Formula, Symmetry, Case, Method, Remark, Result, experimental value
Ag5CdGe2, Pmm2, -, PBEsol, -, energy of formation 0.05 eV/atom, -
Lu3Ni4Sb4Y, P-43m, at 9 GPa, PBEsol, -, lowest optical phonon at the zone centre (negative if imaginary) 94.11 cm⁻¹, -
N4Nb3Zr, R-3m, at 6 GPa, PET-MAD-S 1.6 (machine-learned potential), -, volume 10.9 Å³/atom, -
Si3GeO8, Pmmm, -, PBEsol, -, volume 8.3 Å³/atom, -
CuGaInO4, R3m, -, CHGNet 0.3.0 (machine-learned potential), without LO-TO splitting, top optical phonon 538 cm-1, -
LiNa3S4Zn2, Imm2, -, MACE-MPA-0 (machine-learned potential), -, energy of formation -0.95 eV/atom, -
S7Sn4Te, R3m, "+2% biaxial strain in the (0001) plane, other dimensions held", HSE06, -, theoretical band gap 1.04 eV, -
GeIn2O7Si, Cm, +3% biaxial strain in the (001) plane, r2SCAN, -, mean electron mass 0.31 m_e, -
kesterite CZTS, -, +1.6% uniaxial strain along [001], PBE, -, mean transverse strain -0.598 %, -
Li2O6TeTi, R3, on the lattice of Li2ZrTeO6, r2SCAN, doubtful: two programs disagree under PBEsol, hole mass (harmonic mean over directions) 3.974 m_e, -
Ca2NbO6Ru, I4/m, -, SevenNet-l3i5 (machine-learned potential), -, lowest optical phonon at the zone centre (negative if imaginary) -134.0 cm⁻¹, -
HfS2Se2Ti, -, 2D sheet, HSE06, -, ionization energy 6.04 eV, -
C3GeSi3Sn, Pmm2, -3% uniaxial strain along [100], GFN1-xTB (tight binding), -, theoretical band gap 0.00 eV, -
HgMnS2, Cm, -, PBE, -, net moment 0.00 μB/atom, -
cubic HfO2, Fm-3m, -, rSCAN, -, energy of formation -3.75 eV/atom, "HfO2 (phase not stated): formation enthalpy -271.5 kcal/mol, or -3.924 eV/atom (298 K)"
indium oxychloride (InOCl), -, 2D sheet, BLYP, -, ionization energy 7.34 eV, -
MoO9W2, Cmmm, -, PET-MAD-S 1.6 (machine-learned potential), -, volume 14.9 Å³/atom, -
Al2As3Ga4P3, P3m1, -, PET-OMat-S+D3(BJ) (machine-learned potential), without LO-TO splitting, top optical phonon 451 cm-1, -
GePtS2Se2, P3m1, -, PBE+rVV10L, "doubtful: the average over energy may be far from the value at the Fermi level itself, and can even change the other way", density of states within about 0.4 eV of the Fermi level 0.188 states/eV per atom, -
Al7Co2Cu4Ni2, P3m1, -, EAM (force field), -, shear modulus (Hill average) 22.91 GPa; Young's modulus (Hill average) 63.83 GPa; elastic constant C11 141.0 GPa; elastic constant C12 106.9 GPa; elastic constant C13 70.68 GPa; elastic constant C33 129.6 GPa, -
Cr2F9Fe, Cmcm, -, r2SCAN, -, largest spin moment on one atom 4.270 μB, -
CuN2NaTi, P-4m2, -, PET-MAD-S 1.6 (machine-learned potential), -, lowest optical phonon at the zone centre (negative if imaginary) 87.38 cm⁻¹, -
Ag9AuIn2, P4/mmm, -, MACE-MPA-0 (machine-learned potential), -, lowest optical phonon at the zone centre (negative if imaginary) 41.63 cm⁻¹, -
Cd3Zn2O5, R-3m, +2% uniaxial strain along [0001], r2SCAN, -, volume 11.7 Å³/atom, -